Simulation summary

Q: What does r2SCAN ΔSCF give for Pt on Mg's site in MgO (Fm-3m) (charge +2, atom: Mg with 6 O at 2.05 to 2.14 Å, 3.0 Å from the defect) (remark: such values missed their lab check, which had only other elements; the frozen core may make Mg's shifts 10 to 20% too large)?
A: The core-level Mg 2p binding-energy shift (relative to the perfect crystal) is 0.81 eV, the initial-state part of the Mg 2p shift (relative to the perfect crystal) is 0.84 eV and the final-state (screening) part of the Mg 2p shift (relative to the perfect crystal) is -0.03 eV.